Relaxed structures from a DFT study of these cases:
- an O vacancy with added NH near the interface of orthorhombic Hf0.5Zr0.5O2(100) on amorphous SiO2
- an O vacancy near the interface of orthorhombic Hf0.5Zr0.5O2(100) on amorphous SiO2

They can include metastable forms and reference structures, such as a clean host or a free molecule. Learned potentials proposed many of the starting structures, and made any amorphous part.

A periodic cell (HHf25NO173Si37Zr25, charge +3, net moment 1 μB), relaxed in r2SCAN:
262
Lattice="11.3069 0 0 0.0483 11.343 0 0 0 25.8547" pbc="T T T"
O 11.166 10.266 0.011
O 6.718 1.04 0.142
O 2.827 6.001 0.126
O 4.917 7.659 0.202
O 7.239 8.82 0.243
O 9.29 1.837 0.251
O 0.303 6.743 0.283
O 2.424 10.91 0.349
O 4.853 4.073 0.391
Zr 2.428 1.815 0.901
Zr 9.102 4.074 0.891
Hf 1.066 4.936 0.88
Hf 3.531 9.284 1.015
Zr 11.279 8.58 1.13
Zr 4.626 5.829 1.21
Zr 6.825 10.672 1.243
Hf 5.912 2.74 1.324
Hf 10.461 0.582 1.4
Hf 8.217 7.368 1.359
O 8.793 10.704 1.734
O 4.255 1.551 1.762
O 10.906 3.648 1.799
O 6.574 6.162 1.828
O 1.84 8.419 1.861
O 0.934 1.058 2.448
O 7.695 3.284 2.403
O 2.034 3.383 2.418
O 5.33 10.065 2.403
O 9.911 7.893 2.52
O 3.246 5.561 2.628
O 8.89 5.574 2.555
O 4.156 7.904 2.628
O 6.498 0.989 2.738
O 11.036 10.201 2.67
O 0.71 6.083 2.911
O 5.305 3.954 3.009
O 7.489 8.632 2.961
O 3.01 10.691 3.015
O 9.79 1.582 3.101
Zr 4.599 0.476 3.577
Zr 0.27 2.815 3.566
Zr 7.056 5.074 3.591
Zr 2.416 7.297 3.556
Zr 9.264 9.664 3.671
Hf 5.643 8.562 3.916
Hf 1.254 10.853 3.946
Hf 7.961 1.778 3.986
Hf 3.438 4.041 3.956
Hf 10.306 6.269 3.955
O 5.83 6.5 4.446
O 3.497 1.947 4.454
O 10.338 4.204 4.501
O 1.244 8.762 4.483
O 8.113 11.069 4.544
O 0.51 1.249 5.037
O 7.316 3.519 5.048
O 9.583 8.057 5.022
O 5.075 10.31 5.029
O 2.764 5.773 5.076
O 1.675 3.522 5.194
O 8.467 5.799 5.19
O 3.943 8.051 5.234
O 6.191 1.26 5.336
O 10.707 10.351 5.286
O 4.699 4.21 5.699
O 0.18 6.487 5.699
O 6.97 8.788 5.666
O 2.476 11.047 5.704
O 9.175 1.974 5.776
Zr 2.316 1.769 6.226
Zr 9.126 4.052 6.234
Zr 4.597 6.304 6.205
Zr 0.085 8.593 6.221
Zr 6.872 10.854 6.259
Hf 8.142 7.4 6.522
Hf 10.373 0.586 6.599
Hf 5.895 2.85 6.612
Hf 1.388 5.099 6.58
Hf 3.673 9.651 6.557
O 6.444 6.213 7.099
O 1.94 8.525 7.104
O 4.156 1.732 7.195
O 10.952 3.952 7.178
O 8.672 10.821 7.248
O 0.834 1.098 7.621
O 3.162 5.623 7.628
O 9.894 7.946 7.614
O 7.654 3.412 7.726
O 5.425 10.197 7.68
O 8.81 5.654 7.817
O 4.307 7.948 7.836
O 2.021 3.358 7.863
O 11.042 10.189 7.883
O 6.537 1.129 8.007
O 0.781 6.246 8.323
O 7.533 8.512 8.31
O 3.082 10.781 8.33
O 5.305 3.943 8.404
O 9.762 1.728 8.489
Zr 2.521 7.408 8.776
Zr 4.702 0.629 8.917
Zr 0.21 2.844 8.874
Zr 6.966 5.223 8.861
Zr 9.238 9.708 8.903
Hf 10.223 6.4 9.095
Hf 3.494 3.963 9.226
Hf 5.734 8.666 9.213
Hf 1.252 10.822 9.151
Hf 7.908 1.965 9.329
O 5.699 6.605 9.704
O 1.299 8.766 9.67
O 3.56 1.961 9.943
O 10.495 4.383 9.924
O 0.556 1.177 10.168
O 2.788 5.759 10.151
O 9.626 8.091 10.163
O 8.382 11.318 10.207
O 5.177 10.426 10.349
O 7.296 3.733 10.42
O 8.455 5.942 10.382
O 1.665 3.439 10.482
O 10.776 10.304 10.476
O 6.191 1.431 10.622
O 3.893 8.176 10.553
O 7.132 9.038 10.827
O 0.078 6.595 10.989
O 2.536 10.924 10.969
O 4.638 4.281 11.068
O 9.092 2.289 11.186
Zr 4.444 6.346 11.446
Zr 0.172 8.583 11.401
Hf 10.134 0.61 11.528
Zr 9.098 4.332 11.538
Hf 1.259 5.113 11.454
Zr 2.198 1.566 11.595
Zr 6.713 10.969 11.579
Hf 8.227 7.575 11.735
Hf 6.018 3.095 12.089
O 6.384 6.406 12.134
Hf 3.506 9.555 12.074
O 1.817 8.635 12.401
N 0.267 1.702 12.62
O 10.984 4.244 12.565
O 0.695 0.409 12.703
O 2.527 6.122 12.695
O 9.788 8.514 12.725
O 3.594 1.212 13.014
O 8.853 5.957 13.004
O 9.277 10.98 13.029
O 6.268 1.269 13.122
O 5.133 10.484 13.094
O 7.56 3.929 13.221
O 4.57 7.702 13.195
O 2.038 3.627 13.323
O 7.211 8.44 13.349
Si 6.113 7.306 13.536
O 4.759 3.601 13.583
Si 4.906 0.634 13.796
Si 0.494 3.978 13.944
Si 9.757 9.673 13.901
Si 7.904 5.273 14.176
Si 2.179 6.257 14.326
O 11.33 9.544 14.342
O 2.623 10.176 14.263
Si 3.394 3.793 14.372
H 2.418 11.118 14.36
O 0.742 5.477 14.524
O 6.597 6.173 14.618
O 11.144 2.868 14.826
O 2.029 7.716 14.929
O 3.296 5.298 14.995
Si 1.473 9.223 15.014
O 8.813 9.526 15.174
O 4.789 0.848 15.402
O 2.989 2.68 15.475
O 8.787 5.083 15.507
O 0.305 0.462 15.934
Si 11.079 1.963 16.163
Si 4.167 2.027 16.391
O 9.517 1.839 16.517
O 9.596 7.434 16.499
O 5.167 3.295 16.589
O 1.385 9.594 16.582
Si 9.03 8.952 16.68
Si 9.436 5.851 16.816
Si 0.289 10.665 17.124
O 10.817 5.087 17.162
O 0.618 2.752 17.28
O 10.171 9.911 17.325
O 7.561 3.208 17.465
O 7.623 9.023 17.482
O 3.664 1.535 17.847
Si 8.767 2.256 17.89
Si 6.087 3.672 17.877
Si 11.155 3.859 18.185
O 8.605 5.697 18.163
O 6.093 5.236 18.305
O 0.562 0.13 18.479
O 8.24 0.915 18.591
O 9.831 3.113 18.773
Si 6.975 8.902 18.987
O 5.588 2.742 19.094
Si 7.355 5.873 19.148
O 5.358 8.988 19.194
Si 4.239 1.891 19.356
O 0.803 4.311 19.364
O 7.325 7.428 19.524
O 1.283 6.904 19.668
O 0.566 9.393 19.884
O 7.635 10.059 19.891
Si 8.407 0.095 19.972
Si 0.228 10.954 19.977
O 4.63 0.528 20.098
O 9.985 11.123 20.275
O 3.297 2.72 20.394
Si 1.219 5.456 20.391
O 7.544 5.042 20.513
Si 1.48 8.26 20.533
O 3.015 8.756 20.485
Si 4.618 8.775 20.641
O 2.685 5.176 20.977
O 0.981 0.418 21.1
O 7.906 1.052 21.145
O 5.123 4.378 21.226
Si 3.602 3.951 21.442
O 5.122 7.419 21.368
O 0.183 5.522 21.636
Si 4.66 0.159 21.685
O 5.057 9.936 21.685
Si 6.61 4.63 21.769
O 0.896 8.009 22.032
O 3.242 0.408 22.36
Si 7.201 1.681 22.418
O 7.202 3.284 22.406
Si 1.672 0.643 22.527
O 5.714 1.066 22.508
Si 0.382 6.655 22.78
O 6.501 5.8 22.883
Si 5.439 7.022 22.901
O 3.391 3.68 23.033
O 1.39 2.126 23.12
O 10.333 6.742 23.646
O 1.199 10.915 23.643
O 4.076 6.665 23.681
O 6.139 8.248 23.724
O 8.065 1.314 23.752
O 1.567 6.28 23.801
Si 2.509 2.835 24.091
Si 2.783 6.951 24.633
O 3.307 1.716 24.936
Si 7.915 1.856 25.238
Si 10.154 6.413 25.229
O 2.618 8.478 25.155
Si 5.861 8.684 25.227
Si 1.119 11.092 25.225
O 1.864 3.563 25.452
O 10.662 4.758 25.478
O 7.427 3.363 25.608
O 5.191 10.106 25.632
O 0.582 1.216 25.77
O 8.617 5.866 25.796
O 9.655 7.965 25.825

A periodic cell (HHf25NO173Si37Zr25, charge +2), relaxed in r2SCAN:
262
Lattice="11.3069 0 0 0.0483 11.343 0 0 0 25.8547" pbc="T T T"
O 11.181 10.262 0.015
O 2.848 6.002 0.139
O 6.729 1.043 0.161
O 4.933 7.653 0.212
O 9.301 1.847 0.269
O 0.321 6.752 0.304
O 7.252 8.82 0.251
O 4.861 4.076 0.406
O 2.434 10.912 0.358
Zr 2.431 1.815 0.921
Zr 9.114 4.084 0.914
Hf 1.082 4.945 0.911
Hf 3.546 9.295 1.046
Zr 4.639 5.83 1.238
Zr 11.294 8.587 1.155
Hf 5.916 2.744 1.347
Zr 6.838 10.67 1.261
Hf 10.47 0.583 1.413
Hf 8.228 7.371 1.38
O 8.804 10.706 1.741
O 4.261 1.55 1.77
O 10.919 3.65 1.81
O 6.589 6.16 1.842
O 1.856 8.415 1.874
O 7.705 3.28 2.419
O 2.04 3.379 2.433
O 5.336 10.055 2.408
O 0.944 1.056 2.454
O 9.924 7.891 2.54
O 3.243 5.553 2.639
O 8.902 5.574 2.566
O 4.169 7.891 2.637
O 11.045 10.202 2.677
O 6.499 0.985 2.753
O 0.718 6.078 2.922
O 5.312 3.96 3.018
O 7.499 8.636 2.967
O 3.019 10.682 3.008
O 9.799 1.58 3.109
Zr 4.605 0.469 3.596
Zr 0.277 2.813 3.588
Zr 7.07 5.069 3.614
Zr 2.43 7.292 3.579
Zr 9.279 9.661 3.695
Hf 5.657 8.552 3.931
Hf 7.969 1.771 4.005
Hf 3.445 4.036 3.979
Hf 10.317 6.265 3.979
Hf 1.264 10.849 3.959
O 3.505 1.943 4.455
O 10.343 4.199 4.508
O 5.842 6.492 4.455
O 1.254 8.759 4.488
O 8.118 11.061 4.549
O 0.519 1.243 5.041
O 9.591 8.052 5.037
O 5.085 10.3 5.027
O 7.32 3.512 5.06
O 2.772 5.765 5.09
O 1.686 3.514 5.212
O 8.479 5.79 5.2
O 3.954 8.038 5.235
O 10.719 10.345 5.285
O 6.202 1.25 5.351
O 4.707 4.201 5.71
O 0.194 6.481 5.707
O 6.979 8.776 5.67
O 2.494 11.043 5.694
O 9.184 1.967 5.778
Zr 2.325 1.761 6.249
Zr 4.604 6.295 6.23
Zr 0.098 8.587 6.243
Zr 9.128 4.041 6.257
Zr 6.875 10.844 6.283
Hf 8.146 7.39 6.545
Hf 10.383 0.579 6.614
Hf 5.894 2.837 6.638
Hf 1.398 5.094 6.608
Hf 3.681 9.638 6.564
O 6.453 6.192 7.106
O 1.958 8.502 7.104
O 4.161 1.721 7.193
O 10.959 3.944 7.175
O 8.684 10.807 7.247
O 0.844 1.089 7.625
O 3.172 5.616 7.645
O 9.905 7.928 7.623
O 7.658 3.393 7.739
O 5.427 10.181 7.668
O 8.81 5.642 7.824
O 4.323 7.934 7.838
O 2.016 3.356 7.888
O 11.062 10.175 7.862
O 6.535 1.115 8.028
O 0.788 6.23 8.334
O 7.539 8.504 8.315
O 3.085 10.77 8.304
O 5.3 3.924 8.419
O 9.766 1.713 8.478
Zr 2.548 7.394 8.809
Zr 4.698 0.61 8.948
Zr 0.205 2.84 8.894
Zr 6.97 5.2 8.885
Zr 9.252 9.688 8.906
Hf 10.233 6.363 9.11
Hf 5.737 8.654 9.236
Hf 1.272 10.795 9.156
Hf 3.495 3.929 9.271
Hf 7.915 1.94 9.357
O 1.291 8.744 9.645
O 5.717 6.582 9.708
O 3.535 1.939 9.933
O 10.432 4.345 9.887
O 0.55 1.169 10.16
O 2.773 5.74 10.178
O 9.633 8.057 10.168
O 8.388 11.307 10.195
O 5.256 10.423 10.3
O 7.293 3.703 10.446
O 8.443 5.927 10.393
O 10.759 10.27 10.419
O 1.644 3.42 10.541
O 3.913 8.148 10.548
O 6.189 1.427 10.651
O 7.153 9.012 10.852
O 2.617 10.867 10.923
O 0.07 6.528 11.01
O 4.636 4.269 11.073
O 9.141 2.267 11.188
Zr 0.162 8.549 11.386
Hf 10.184 0.577 11.51
Zr 9.083 4.306 11.538
Hf 1.303 5.098 11.531
Zr 4.453 6.356 11.455
Zr 2.148 1.453 11.633
Zr 6.73 10.96 11.594
Hf 8.243 7.559 11.758
Hf 5.973 3.078 12.134
O 6.394 6.402 12.15
Hf 3.45 9.533 12.237
O 1.804 8.45 12.337
O 0.74 0.101 12.464
O 10.957 4.155 12.555
O 2.629 6.064 12.745
O 9.821 8.477 12.749
O 3.662 1.273 12.94
N 0.298 1.419 12.863
O 8.859 5.926 13.014
O 9.299 10.941 12.997
O 5.19 10.491 13.075
O 6.277 1.282 13.165
O 7.538 3.913 13.241
O 4.59 7.706 13.215
O 1.962 3.634 13.378
O 7.244 8.415 13.387
O 4.708 3.665 13.615
Si 6.128 7.299 13.552
Si 4.894 0.621 13.794
H 0.279 1.383 13.872
Si 9.83 9.669 13.896
Si 0.429 4.046 13.969
O 2.754 10.092 14.059
Si 7.899 5.257 14.18
Si 2.173 6.293 14.344
O 0.092 9.577 14.327
Si 3.336 3.798 14.407
O 0.673 5.586 14.406
O 6.596 6.156 14.635
O 11.092 2.998 14.935
Si 1.625 9.317 14.896
O 2.023 7.731 14.964
O 3.178 5.271 15.097
O 8.884 9.553 15.178
O 4.78 0.85 15.401
O 2.946 2.652 15.482
O 8.798 5.085 15.508
O 0.256 0.555 15.919
Si 11.03 2.033 16.239
Si 4.137 2.011 16.383
O 9.622 7.445 16.498
O 1.549 9.745 16.466
O 9.47 1.884 16.578
O 5.112 3.307 16.587
Si 9.115 8.982 16.677
Si 9.43 5.87 16.808
Si 0.397 10.702 17.056
O 10.802 5.106 17.196
O 10.303 9.9 17.298
O 0.572 2.765 17.385
O 7.509 3.272 17.46
O 7.718 9.078 17.509
O 3.654 1.533 17.855
Si 8.696 2.319 17.928
Si 6.026 3.719 17.863
O 8.565 5.726 18.136
Si 11.103 3.897 18.251
O 6.042 5.285 18.293
O 0.705 0.11 18.442
O 8.128 0.994 18.63
O 9.757 3.174 18.823
Si 7.026 8.941 18.993
O 5.548 2.798 19.094
Si 7.323 5.901 19.126
O 5.406 9.045 19.199
Si 4.222 1.912 19.355
O 0.755 4.347 19.423
O 7.329 7.452 19.522
O 1.305 6.935 19.698
O 0.552 9.411 19.929
O 7.697 10.075 19.921
Si 0.282 10.987 19.928
Si 8.425 0.139 19.969
O 4.647 0.561 20.105
O 10.034 11.238 20.127
O 3.277 2.728 20.406
Si 1.218 5.493 20.426
O 7.514 5.056 20.483
O 3.038 8.806 20.468
Si 1.505 8.297 20.555
Si 4.644 8.817 20.635
O 2.683 5.186 20.996
O 0.998 0.434 21.094
O 7.975 1.034 21.206
O 5.114 4.374 21.25
O 5.127 7.454 21.366
Si 3.591 3.953 21.46
Si 4.675 0.192 21.691
O 0.185 5.572 21.668
O 5.079 9.971 21.69
Si 6.609 4.643 21.758
O 0.952 8.039 22.066
O 3.255 0.433 22.364
Si 7.228 1.702 22.434
O 7.233 3.305 22.386
Si 1.681 0.655 22.528
O 5.732 1.103 22.505
Si 0.408 6.695 22.815
O 6.512 5.823 22.863
Si 5.447 7.043 22.898
O 3.381 3.685 23.049
O 1.388 2.134 23.128
O 1.214 10.924 23.645
O 4.087 6.675 23.678
O 10.357 6.782 23.675
O 6.146 8.261 23.731
O 8.072 1.343 23.776
O 1.587 6.291 23.826
Si 2.503 2.838 24.11
Si 2.808 6.96 24.654
O 3.303 1.715 24.944
O 2.642 8.486 25.169
Si 5.87 8.684 25.242
Si 1.132 11.093 25.232
Si 7.923 1.869 25.268
Si 10.171 6.425 25.253
O 1.867 3.567 25.472
O 10.676 4.771 25.496
O 7.433 3.374 25.631
O 5.203 10.108 25.645
O 0.588 1.216 25.775
O 8.631 5.874 25.807
O 9.669 7.973 25.851

A periodic cell (HHf25NO173Si37Zr25, charge +2), relaxed in r2SCAN:
262
Lattice="11.3069 0 0 0.0483 11.343 0 0 0 25.8547" pbc="T T T"
O 9.67 7.977 0.007
O 11.193 10.264 0.024
O 6.733 1.036 0.165
O 2.854 5.999 0.167
O 4.936 7.643 0.217
O 7.252 8.816 0.247
O 9.302 1.845 0.277
O 0.315 6.75 0.329
O 4.857 4.067 0.422
O 2.445 10.909 0.373
Zr 2.441 1.821 0.923
Zr 9.114 4.086 0.925
Hf 1.079 4.936 0.909
Hf 3.548 9.281 1.045
Zr 11.293 8.592 1.167
Zr 4.644 5.822 1.254
Zr 6.841 10.664 1.27
Hf 10.476 0.585 1.427
Hf 5.923 2.738 1.361
Hf 8.227 7.375 1.388
O 8.812 10.703 1.745
O 4.263 1.546 1.781
O 10.919 3.649 1.823
O 6.593 6.159 1.852
O 1.854 8.421 1.885
O 7.711 3.283 2.433
O 2.045 3.388 2.428
O 5.333 10.066 2.422
O 0.95 1.06 2.479
O 8.905 5.576 2.571
O 4.167 7.901 2.646
O 9.922 7.895 2.55
O 3.259 5.562 2.668
O 11.05 10.207 2.699
O 6.51 0.989 2.753
O 0.724 6.081 2.94
O 5.315 3.953 3.031
O 7.493 8.646 2.968
O 9.806 1.576 3.127
O 3.017 10.688 3.061
Zr 4.613 0.476 3.612
Zr 0.285 2.812 3.599
Zr 7.07 5.072 3.623
Zr 2.428 7.299 3.589
Zr 9.281 9.662 3.708
Hf 5.649 8.565 3.944
Hf 7.974 1.77 4.016
Hf 3.442 4.039 3.992
Hf 10.317 6.267 3.984
Hf 1.263 10.854 3.994
O 3.492 1.94 4.473
O 10.339 4.194 4.515
O 5.832 6.498 4.46
O 1.246 8.758 4.505
O 8.113 11.059 4.55
O 9.59 8.056 5.042
O 0.519 1.253 5.092
O 7.323 3.51 5.071
O 2.769 5.777 5.112
O 5.073 10.308 5.053
O 1.684 3.525 5.208
O 8.475 5.793 5.195
O 6.201 1.249 5.336
O 3.951 8.054 5.255
O 10.722 10.349 5.325
O 4.699 4.201 5.716
O 0.18 6.477 5.723
O 6.975 8.781 5.671
O 9.182 1.952 5.81
O 2.462 11.036 5.764
Zr 4.602 6.309 6.238
Zr 2.326 1.769 6.276
Zr 9.132 4.04 6.257
Zr 0.096 8.587 6.267
Zr 6.876 10.843 6.282
Hf 8.146 7.391 6.544
Hf 5.883 2.83 6.63
Hf 1.396 5.099 6.613
Hf 3.663 9.639 6.604
Hf 10.389 0.577 6.665
O 6.451 6.2 7.099
O 1.948 8.488 7.121
O 4.171 1.667 7.177
O 10.968 3.921 7.179
O 8.693 10.786 7.236
O 9.904 7.923 7.623
O 0.861 1.086 7.729
O 7.661 3.385 7.737
O 3.177 5.616 7.668
O 5.421 10.181 7.691
O 8.81 5.642 7.803
O 2.03 3.358 7.864
O 4.312 7.933 7.855
O 11.06 10.191 7.941
O 6.544 1.101 7.996
O 7.536 8.502 8.311
O 5.305 3.923 8.399
O 0.788 6.224 8.351
O 3.073 10.719 8.438
O 9.783 1.683 8.542
Zr 2.535 7.417 8.848
Zr 0.213 2.852 8.913
Zr 6.973 5.197 8.876
Zr 9.228 9.668 8.917
Zr 4.749 0.576 8.958
Hf 10.228 6.344 9.11
Hf 3.487 4.022 9.229
Hf 7.881 1.952 9.337
Hf 5.721 8.651 9.256
Hf 1.244 10.828 9.267
O 5.716 6.568 9.702
O 1.287 8.77 9.689
O 3.557 1.962 9.841
O 10.351 4.305 9.821
O 8.361 11.277 10.11
O 2.766 5.779 10.197
O 9.652 8.052 10.165
O 0.538 1.229 10.386
O 7.245 3.715 10.442
O 8.441 5.91 10.371
O 5.23 10.399 10.355
O 1.688 3.487 10.476
O 10.798 10.279 10.543
O 6.187 1.383 10.634
O 3.932 8.153 10.554
O 7.164 8.988 10.832
O 11.333 6.481 11.042
O 4.599 4.23 11.075
O 8.971 2.219 11.19
O 2.488 11.004 11.181
Hf 10.074 0.613 11.465
Zr 2.39 1.685 11.548
Zr 9.076 4.269 11.537
Zr 4.459 6.34 11.463
Zr 0.154 8.512 11.453
Hf 1.288 5.11 11.627
Zr 6.827 10.927 11.626
Hf 8.228 7.513 11.724
Hf 5.958 3.04 12.14
O 6.402 6.389 12.151
O 10.999 3.755 12.308
O 1.859 8.402 12.268
Hf 3.496 9.523 12.251
O 2.736 6.068 12.715
O 4.018 1.482 12.78
O 9.779 8.358 12.755
O 8.976 10.768 12.758
O 8.89 5.863 12.981
O 2.241 3.521 13.145
O 5.205 10.52 13.098
O 10.955 0.937 13.183
O 6.492 1.242 13.18
O 7.554 3.885 13.229
O 4.623 7.739 13.212
N 0.88 1.624 13.254
O 7.262 8.406 13.375
Si 6.147 7.292 13.554
Si 0.551 3.412 13.67
O 4.862 3.813 13.683
Si 5.067 0.672 13.768
O 0.712 5.25 13.836
Si 9.7 9.661 13.763
H 1.37 1.183 14.043
O 0.043 9.678 13.983
O 2.69 10.011 14.039
Si 7.92 5.225 14.167
Si 2.035 6.16 14.229
Si 3.422 3.813 14.356
O 6.628 6.15 14.624
Si 1.469 9.23 14.741
O 1.668 7.594 14.795
O 11.089 3.112 15.024
O 3.029 5.221 15.091
O 8.914 9.615 15.146
O 4.854 0.894 15.362
O 2.982 2.613 15.369
O 8.805 5.092 15.502
O 0.284 0.556 15.953
Si 11.006 2.033 16.222
Si 4.153 2.032 16.34
O 1.345 9.6 16.314
O 9.614 7.477 16.445
O 9.446 1.843 16.57
O 5.056 3.375 16.558
Si 9.091 9.008 16.646
Si 9.441 5.896 16.78
Si 0.37 10.664 17.031
O 10.817 5.15 17.192
O 10.237 9.944 17.316
O 0.519 2.73 17.426
O 7.472 3.304 17.364
O 7.678 9.08 17.456
O 3.671 1.537 17.805
Si 6.008 3.769 17.814
Si 8.65 2.355 17.88
O 8.563 5.776 18.105
Si 11.072 3.914 18.232
O 6.038 5.331 18.254
O 0.885 11.287 18.429
O 8.024 1.082 18.633
O 9.687 3.237 18.774
O 5.536 2.843 19.045
Si 7.016 8.967 18.961
Si 7.32 5.937 19.093
O 5.395 9.072 19.187
Si 4.228 1.933 19.311
O 0.706 4.353 19.428
O 7.317 7.485 19.507
O 1.277 6.942 19.716
Si 8.424 0.186 19.917
O 7.721 10.105 19.86
Si 0.285 10.966 19.909
O 10.003 0.007 19.951
O 4.668 0.591 20.07
O 0.443 9.381 20.057
O 3.269 2.735 20.361
O 7.497 5.078 20.444
Si 1.193 5.49 20.426
O 3.006 8.841 20.428
Si 1.486 8.295 20.586
Si 4.615 8.84 20.614
O 2.666 5.179 20.979
O 0.969 0.424 21.094
O 8.026 1.003 21.228
O 5.102 4.369 21.23
Si 3.579 3.946 21.434
O 5.08 7.477 21.36
Si 4.675 0.221 21.657
Si 6.601 4.651 21.721
O 0.182 5.56 21.689
O 5.053 9.994 21.667
O 1.029 7.998 22.12
O 3.251 0.477 22.322
O 7.245 3.314 22.335
Si 7.245 1.71 22.413
Si 1.673 0.658 22.517
O 5.744 1.117 22.471
O 6.497 5.834 22.825
Si 0.428 6.666 22.844
Si 5.426 7.048 22.882
O 3.37 3.667 23.023
O 1.367 2.13 23.13
O 4.08 6.662 23.681
O 10.371 6.786 23.692
O 6.126 8.261 23.725
O 1.242 10.926 23.653
O 8.066 1.37 23.776
O 1.585 6.235 23.873
Si 2.493 2.834 24.099
Si 2.81 6.94 24.669
O 3.295 1.714 24.939
O 2.641 8.47 25.177
Si 5.869 8.678 25.241
Si 1.146 11.095 25.24
Si 7.923 1.871 25.274
Si 10.172 6.428 25.267
O 1.868 3.569 25.464
O 10.674 4.77 25.505
O 7.432 3.373 25.648
O 5.201 10.099 25.655
O 0.598 1.215 25.791
O 8.631 5.877 25.816
